Calculated properties

## Li2TaNbO6 [R3]
r2SCAN meta-GGA results
mean phonon frequency (Li): 334 cm-1
mean phonon frequency (Ta): 174 cm-1
mean phonon frequency (Nb): 253 cm-1
mean phonon frequency (O): 441 cm-1

## ordered Sn0.5Ge0.5Te [R3m]
r2SCAN+rVV10 results
mean phonon frequency (Sn): 90 cm-1
mean phonon frequency (Ge): 117 cm-1
mean phonon frequency (Te): 91 cm-1